First-principles data

Task: estimate the ωB97X-D3(BJ) result for the gas-phase RhHCl2 + BH3 ligand-exchange product complex before dissociation into RhH2Cl and BH2Cl (triplet).
Answer: α minus β electron population on the first reactant's atoms 1.80

Task: estimate the ωB97X-D3(BJ) result for the transition state of the gas-phase abstraction Cu(P(CH3)3)Cp + O → Cu(P(CH2)(CH3)2)Cp + OH (triplet path).
Answer: α minus β electron population on the first reactant's atoms 1.31